Computed values

With r²SCAN, we obtain for Bi(W) (site 1 of 3) in Ta-W-Mo compound Ta3W3Mo (Cm) (1 in 12) a density of states within about 0.4 eV of the Fermi energy of 0.639 states/eV per atom. With PBEsol+DMFT, we obtain for the palladium bromide PdBr3 (C2/m) a highest long-lived on-site d-electron moment in the paramagnetic (PM) phase of 0.244 μ_B, a maximum equal-time d-shell moment of 1.018 μ_B and a mass enhancement m*/m of 1.226.